Calculated properties

When CaPdZnGa intermetallic (space group No. 160) is calculated with HSE06 hybrid DFT, the electronic DOS in a window of about ±0.2 eV centered on the Fermi energy is 0.415 states/eV per atom and the average Fermi velocity is 7.174 10⁵ m/s.
When ZrGeO$_4$ (space group No. 65) (uniaxially strained by -0.75% along [100]) is calculated with r2SCAN meta-GGA, the distance from O to its farthest first-shell neighbor is 2.117 Å and the avg. transverse strain ε$_T$ is 0.170 %.
We ran DFT (PBEsol) on CdMg$_2$S$_2$Se (space group No. 44) and found that its formation energy is -1.1 eV/atom.
We ran AFQMC on SnSeS$_4$ (space group No. 10) and found that its cohesive energy (E$_{coh}$) is 3.055 eV/atom.
When BaAg$_2$SnS$_2$Se$_2$ (space group No. 5) ((001)-plane biaxial strain: +2%) is calculated with TM, the calculated smallest direct gap is 0.692 eV.
When La$_3$Pt$_6$Cu$_2$Au intermetallic (space group No. 12) is calculated with DFT (PBEsol), the S-wave velocity of the polycrystalline material is 1.508 km s⁻¹ and the Θ$_D$ (elastic) is 193.0 K.
When Ti$_4$SnC$_2$Se (space group No. 187) (in the unit cell of Zr$_4$SnC$_2$Se) is calculated with TPSS, the electronic DOS in a window of about ±0.2 eV centered on the Fermi energy is 0.565 states/eV per atom.
We ran AM05 on ordered K$_{1.5}$Na$_{0.5}$N$_2$I (space group No. 8) and found that its electronic DOS in a window of about ±0.2 eV centered on the Fermi energy is 0.651 states/eV per atom.
We ran MACE-MPA-0 (machine-learned potential) on MgCdPd3Si (space group R3m) and found that its elastic constant C$_{44}$ is 36.79 GPa, its Poisson's ratio (Voigt–Reuss–Hill average) is 0.324, its polycrystalline longitudinal sound velocity is 4.682 km s⁻¹, its S-wave velocity of the polycrystalline material is 2.387 km s⁻¹ and its Θ$_D$ (elastic) is 312.7 K.
We ran r2SCAN+rVV10 on CaAg$_2$GeS$_4$ (space group No. 23) (remark: doubtful: it includes the strain energy of another functional's geometry) and found that its formation energy is -0.9 eV/atom.
When Hg$_2$Cd$_4$SeTe$_5$ (space group No. 156) is calculated with DFT (PBEsol) (remark: without LO-TO splitting), the ω$_{max}$(Γ) is 164 cm^-1.
We ran HSE06 hybrid DFT on TaAgAl (space group I4mm) and found that its elastic constant C$_{13}$ is 131.5 GPa, its elastic constant C$_{33}$ is 132.7 GPa, its elastic constant C$_{44}$ is 92.93 GPa, its Poisson's ratio (Voigt–Reuss–Hill average) is 0.346, its polycrystalline longitudinal sound velocity is 4.393 km s⁻¹ and its S-wave velocity of the polycrystalline material is 2.132 km s⁻¹.
When Li$_2$SiSe$_3$ (space group No. 44) is calculated with SevenNet-0 (machine-learned potential), the average volume per atom is 23 Å3/atom.
We ran DFT (PBEsol) on OsSi$_4$P$_4$ (space group No. 1) (uniaxially strained by -3% along [010]) and found that its average volume per atom is 16 Å3/atom.
We ran SevenNet-0 (machine-learned potential) on Nb$_2$Ga intermetallic (space group No. 139) and found that its formation energy is -0.2 eV/atom.
We ran vdW-DF3-opt2 on magnesium phosphide (MgP$_4$) (space group No. 14) (at 10 GPa) and found that its calculated smallest direct gap is 0.294 eV.
We ran DFT (PBEsol) on Ag$_2$HgSnS$_2$Se$_2$ (space group No. 42) (biaxially strained by +2.4% in the (001) plane, cell otherwise fixed) (remark: without LO-TO splitting) and found that its ω$_{max}$(Γ) is 286 cm^-1.
We ran DFT (PBEsol) on Pd$_5$Sn intermetallic (space group No. 155) and found that its electronic DOS in a window of about ±0.2 eV centered on the Fermi energy is 0.634 states/eV per atom, its G$_{Hill}$ is 51.45 GPa, its Hill-averaged Young's modulus is 141.5 GPa, its elastic constant C$_{11}$ is 271.3 GPa, its elastic constant C$_{12}$ is 167.4 GPa and its elastic constant C$_{13}$ is 131.8 GPa.
When RhIn$_2$ intermetallic (space group No. 140) is calculated with r2SCAN meta-GGA (remark: doubtful), the electronic DOS in a window of about ±0.4 eV centered on the Fermi energy is 0.476 states/eV per atom, the G$_{Hill}$ is 48.23 GPa, the Hill-averaged Young's modulus is 125.9 GPa, the elastic constant C$_{11}$ is 144.3 GPa, the elastic constant C$_{12}$ is 82.52 GPa and the elastic constant C$_{13}$ is 76.39 GPa.
We ran DFT (PBEsol) on ZrNbCSn (space group No. 164) and found that its bulk elastic modulus is 154 GPa.
When titanium tungsten silicide (Ti$_2$WSi$_6$) (space group No. 21) is calculated with r2SCAN meta-GGA, the ρ(300 K) is 16 μΩ cm.
When Ga$_2$AlP$_2$As (space group No. 8) (uniaxially strained by -0.8% along [100]) is calculated with PET-OMAD-S (machine-learned potential), the average volume per atom is 21 Å3/atom.
We ran PET-OMat-S (machine-learned potential) on NbAuAl$_2$ intermetallic (space group No. 123) and found that its elastic constant C$_{44}$ is 72.85 GPa, its Poisson's ratio (Voigt–Reuss–Hill average) is 0.296, its polycrystalline longitudinal sound velocity is 5.097 km s⁻¹, its S-wave velocity of the polycrystalline material is 2.744 km s⁻¹ and its Θ$_D$ (elastic) is 359.0 K.
We ran HSE12+SOC on HfIrCu intermetallic (space group No. 63) ((010)-plane biaxial strain: +0.8%) and found that its electronic DOS in a window of about ±0.2 eV centered on the Fermi energy is 0.375 states/eV per atom, its strain-induced change in total energy is 1.676 meV per atom and its average of the two in-plane principal stresses (tension taken as positive) is 2.128 GPa.
When AsAlNP (space group P2221) is calculated with r2SCAN meta-GGA, the average volume per atom is 16 Å3/atom.
We ran r2SCAN0 on YIn2GaN4 (space group Pm) and found that its calculated smallest direct gap is 2.680 eV.
When yttrium nitride (Y$_4$N$_3$) (space group No. 139) is calculated with r2SCAN meta-GGA, the phonon-induced electrical resistivity parallel to the basal plane at 300 K is 32.02 μΩ cm, the phonon-limited resistivity along the c axis at 300 K is 38.61 μΩ cm, the electron-phonon coupling parameter is 0.315 and the mean free path of electrons at 300 K is 7.084 nm.
When Zr3Si4C7 (space group R3m) is calculated with SevenNet-0 (machine-learned potential) (remark: without LO-TO splitting), the ω$_{max}$(Γ) is 841 cm^-1.
We ran WC on AuCu$_2$Sn intermetallic (space group No. 156) and found that its electronic DOS in a window of about ±0.2 eV centered on the Fermi energy is 0.349 states/eV per atom and its average Fermi velocity is 9.239 10⁵ m/s.
When gallium aluminum sulfide (GaAlS$_3$) (space group No. 9) (uniaxially strained by +1% along [001]) is calculated with DFT (PBEsol), the softest optical mode frequency at q = 0 (negative if unstable) is 73.32 cm^-1, the ε$_∞$ (isotropic average) is 5.667 and the isotropically averaged refractive index n(λ → ∞) is 2.380.
When ordered Zn$_2$PI$_{0.5}$Br$_{0.5}$ (space group No. 82) is calculated with r2SCAN meta-GGA, the calculated density is 4.474 g/cm^3, the avg. NN distance r$_{NN}$ is 2.413 Å, the lattice parameter a is 5.839 Å, the c-axis length is 11.55 Å and the ⟨d⟩ from the P site to its 4 NNs is 2.281 Å.
When Na2SiN2 (space group C2/m) is calculated with DFT (PBEsol) (remark: doubtful: it relaxed to a cell whose proportions differ from the given one's by over 8%; without LO-TO splitting), the ω$_{max}$(Γ) is 1239 cm^-1.